DFT results

Q: What does DFT (PBEsol) give for LaCuMo₂O₆ (lanthanum copper molybdenum oxide) in #123?
A: The electronic density of states near the Fermi level (within about 0.2 eV) is 0.394 states/eV per atom.

Q: What does r2SCAN meta-GGA give for TaN (tantalum nitride) in #194 (biaxial ε∥ = -1%, (11-20) plane)?
A: The electronic density of states near the Fermi level (within about 0.2 eV) is 0.143 states/eV per atom, the elastic strain energy is 5.010 meV/atom and the direction-averaged in-plane stress σip (positive for tension) is -7.334 GPa.

Q: What does DFT-LDA give for NbAl intermetallic in #187?
A: The electronic density of states near the Fermi level (within about 0.2 eV) is 0.708 states/eV per atom and the average vF is 4.711 10⁵ m/s.

Q: What does revTPSS give for GaVCSi in P3m1?
A: The electronic density of states near the Fermi level (within about 0.2 eV) is 0.579 states/eV per atom, the average vF is 2.950 10⁵ m/s, the spin polarization near EF is 42.49 % and the largest local spin magnetic moment μ_spin is 0.492 Bohr magnetons.